DFT results

DFT (PBEsol) gives Ni6PtPd (Fm-3m) a density of states within about 0.2 eV of the Fermi level of 1.588 states/eV per atom, a spin polarisation near the Fermi level of -75.46 % and a largest spin moment on one atom of 0.713 μB.
rev-vdW-DF2 gives NbMoWSSe5 (Cm) (+3.6% (001) biaxial strain) a density of states within about 0.2 eV of the Fermi level of 0.357 states/eV per atom, an energy relative to the unstrained cell of 31.23 meV/atom and a mean in-plane stress, positive in tension of 6.620 GPa.
r2SCAN+SOC gives ordered NbGa0.5Al1.5 (R-3m) (remark: doubtful) a density of states within about 0.2 eV of the Fermi level of 0.567 states/eV per atom.
DFT (PBEsol) predicts that YAg3Sb2 (P-3m1) has a density of states within about 0.2 eV of the Fermi level of 0.119 states/eV per atom.
WC gives NbZn2Tl (P4/mmm) a density of states within about 0.2 eV of the Fermi level of 0.255 states/eV per atom and a mean Fermi velocity of 6.334 10⁵ m/s.
BEEF-vdW predicts that CaInF6 (Fm-3m) (+3% biaxial strain in the (001) plane, other dimensions held) (remark: doubtful: the average over energy may be far from the value at the Fermi level itself, and can even change the other way) has a density of states within about 0.2 eV of the Fermi level of 1.808 states/eV per atom.
PBEsol+U predicts that CmO2 (Fm-3m) (-1.5% biaxial strain in the (111) plane, other dimensions held) (remark: doubtful) has a density of states within about 0.2 eV of the Fermi level of 0.538 states/eV per atom, a mean Fermi velocity of 2.223 10⁵ m/s and a spin polarisation near the Fermi level of 100 %.
WC gives ZrTi2Si2 (P4/mbm) a density of states within about 0.2 eV of the Fermi level of 0.791 states/eV per atom.
r2SCAN+D3(BJ) gives HfZrTiTe6 (Cm) (uniaxial strain ∥ [010]: +2%) a density of states within about 0.2 eV of the Fermi level of 0.280 states/eV per atom, an energy relative to the unstrained cell of 2.490 meV/atom and a uniaxial stress, positive in tension of 1.365 GPa.
DFT (PBEsol) predicts that La4RuNi3 (Pmm2) (in the La4RuAu3 lattice) has a density of states within about 0.2 eV of the Fermi level of 0.915 states/eV per atom.
r2SCAN meta-GGA predicts that ordered Zr0.5Ti0.5TaN2 (Pmm2) has a density of states within about 0.2 eV of the Fermi level of 0.342 states/eV per atom.
PBEsol+D3(BJ)-ATM predicts that Nb2AlN (P63/mmc) (+2.4% (10-10) biaxial strain) has a density of states within about 0.2 eV of the Fermi level of 0.298 states/eV per atom.
DFT (PBEsol) predicts that Sr2RhCoSi2 (P-4m2) has a density of states within about 0.2 eV of the Fermi level of 0.528 states/eV per atom.
DFT (PBEsol) gives Ti2Ni2Au (P4/mbm) a density of states within about 0.2 eV of the Fermi level of 0.634 states/eV per atom.
LDA (VWN) gives FeCoSi (P63/mmc) (in the FeCoGa lattice) a density of states within about 0.2 eV of the Fermi level of 1.149 states/eV per atom, a spin polarisation near the Fermi level of -47.98 % and a largest spin moment on one atom of 2.033 μB.
HISS predicts that YCo2NiGa4 (R-3m) (uniaxial strain ∥ [0001]: -1.5%) has a density of states within about 0.2 eV of the Fermi level of 0.339 states/eV per atom.